Calculated properties

The complex of an interstitial N atom and a substitutional P_Cu defect in cubic Cu in Fm-3m (pair at 1.67 Å in a cell of 108 lattice sites, no bridging host atoms, 4 Cu in the first shell of N) was studied in PBEsol on rescaled r2SCAN geometries (remark: not checked against measurements), where its binding energy (positive for attraction) equals 0.448 eV.
Within r²SCAN, the B-O pair (interstitial B and interstitial O) in Al in Fm-3m (108-site supercell) (remark: not checked against measurements) is found to have an E_bind for the most energetically favourable geometry found (positive if bound) of 0.202 eV.